## an extra Pb atom in organosilicate glass (SiCOH) with two methyl groups to three Si, charge +1, mean over cells
r2SCAN meta-GGA results
remark: not checked against measurements; the glass is a bond-switching model
diffusion barrier for 10 Å of travel starting at the global-minimum site: 0.85 eV